First-principles data

r2SCAN on r2SCAN+rVV10 geometries gives a surface Mo atom (bonded to H and 10 Mo, and to C of the adsorbate; level with the adsorbate-free surface's top heavy atom) beside the adsorbed product of the step Et* → CH2=CH2* + H* (earlier: Et is adsorbed alone) on bare Mo(110) surface (adsorbate coverage of 0.89 per nm²) (remark: the product may have lower forms) a Bader charge of Mo (ground state) of 0.13 e and a Bader charge of Mo (with the core hole, counting its charge) of -0.31 e.